Within r2SCAN+U, Sr2Ti2O5 [C2/m] is found to have a nearest neighbours (Ti–O) of 1.91 Å and a nearest neighbours (Sr–O) of 2.56 Å.
Within r²SCAN, tetragonal AgSrF4 [I41/a] is found to have a nearest neighbours (Ag–F) of 2.09 Å and a nearest neighbours (Sr–F) of 2.47 Å.
monoclinic SnNi3Li4O8 [C2/m] was studied in r2SCAN+U, where its nearest neighbours (Ni–O) equals 1.92 Å, its nearest neighbours (Sn–O) equals 2.03 Å and its nearest neighbours (Li–O) equals 2.04 Å.
tetragonal IrRhCsSb2 [I-4m2] was studied in r2SCAN+rVV10, where its nearest neighbours (Ir–Sb) equals 2.58 Å, its nearest neighbours (Rh–Sb) equals 2.58 Å and its nearest neighbours (Cs–Sb) equals 3.80 Å.
BaLa3Se4 [P63/mmc] was studied in r2SCAN+rVV10, where its nearest neighbours (La–Se) equals 3.03 Å and its nearest neighbours (Ba–Se) equals 3.25 Å.
Within r2SCAN+rVV10, orthorhombic BaFrPS4 [Pnma] is found to have a nearest neighbours (P–S) of 2.04 Å, a nearest neighbours (Ba–S) of 3.16 Å and a nearest neighbours (Fr–S) of 3.54 Å.
rhombohedral Al2ZnAg4La [R-3m] was studied in r²SCAN, where its nearest neighbours (Ag–Zn) equals 2.59 Å, its nearest neighbours (Ag–Al) equals 2.62 Å and its nearest neighbours (La–Ag) equals 3.24 Å.
Within r²SCAN, cubic AuRhFe4 [F-43m] is found to have a nearest neighbours (Fe–Fe) of 2.39 Å, a nearest neighbours (Fe–Au) of 2.82 Å and a nearest neighbours (Fe–Rh) of 2.82 Å.
Within r2SCAN+rVV10, monoclinic Cd2PbNaCl8 [P2/m] is found to have a nearest neighbours (Cd–Cl) of 2.58 Å, a nearest neighbours (Pb–Cl) of 2.69 Å and a nearest neighbours (Na–Cl) of 2.72 Å.
Within r²SCAN, tetragonal Pd7ScSb2 [I4/mmm] is found to have a nearest neighbours (Pd–Sb) of 2.66 Å, a nearest neighbours (Pd–Pd) of 2.81 Å and a nearest neighbours (Sc–Pd) of 2.81 Å.
Ta8Al7 [P42/mnm] was studied in r²SCAN, where its nearest neighbours (Ta–Ta) equals 2.62 Å, its nearest neighbours (Al–Al) equals 2.69 Å and its nearest neighbours (Ta–Al) equals 2.72 Å.
Within r²SCAN, HoPt2Si2 [P4/nmm] is found to have a nearest neighbours (Pt–Si) of 2.37 Å and a nearest neighbours (Ho–Si) of 3.16 Å.
Within r²SCAN, tetragonal Pt5MnP [P4/mmm] is found to have a nearest neighbours (Pt–P) of 2.43 Å and a nearest neighbours (Mn–Pt) of 2.76 Å.
K2LiInAs2 [Cmce] was studied in r2SCAN+rVV10, where its nearest neighbours (In–As) equals 2.70 Å, its nearest neighbours (Li–As) equals 2.75 Å and its nearest neighbours (K–As) equals 3.36 Å.
tetragonal Ga3Rh2 [I4/mmm] was studied in r²SCAN, where its nearest neighbours (Rh–Ga) equals 2.58 Å.
Within r²SCAN, orthorhombic BiAu6Pd5 [Immm] is found to have a nearest neighbours (Pd–Au) of 2.77 Å and a nearest neighbours (Pd–Bi) of 2.81 Å.
Within r²SCAN, cubic double perovskite BiLuBa2O6 is found to have a nearest neighbours (Bi–O) of 2.09 Å, a nearest neighbours (Lu–O) of 2.17 Å and a nearest neighbours (Ba–O) of 3.02 Å.
Within r2SCAN+rVV10, triclinic PdH2I8 [P-1] is found to have a nearest neighbours (H–I) of 1.66 Å and a nearest neighbours (Pd–I) of 2.63 Å.
monoclinic RhNi3Co [C2/c] was studied in r²SCAN, where its nearest neighbours (Co–Ni) equals 2.48 Å, its nearest neighbours (Ni–Ni) equals 2.48 Å and its nearest neighbours (Co–Rh) equals 2.51 Å.
tetragonal InFr4SbCl12 [P4/mmm] was studied in r2SCAN+rVV10, where its nearest neighbours (Sb–Cl) equals 2.39 Å, its nearest neighbours (In–Cl) equals 2.53 Å and its nearest neighbours (Fr–Cl) equals 3.55 Å.
Within r2SCAN+U, trigonal Ta2Mn2Ba6Na2O17 [P-3m1] is found to have a nearest neighbours (Mn–O) of 1.66 Å, a nearest neighbours (Ta–O) of 1.91 Å, a nearest neighbours (Na–O) of 2.24 Å and a nearest neighbours (Ba–O) of 2.62 Å.
Within r²SCAN, monoclinic Ag2Mg3Sr [C2/m] is found to have a nearest neighbours (Ag–Ag) of 2.70 Å, a nearest neighbours (Mg–Ag) of 2.76 Å and a nearest neighbours (Sr–Ag) of 3.47 Å.
monoclinic VTeF2 [P2/c] was studied in r2SCAN+U+rVV10, where its nearest neighbours (V–F) equals 2.08 Å and its nearest neighbours (Te–Te) equals 2.92 Å.
BaRh3B2 [P6/mmm] was studied in r²SCAN, where its nearest neighbours (Rh–B) equals 2.22 Å and its nearest neighbours (Ba–Ba) equals 2.96 Å.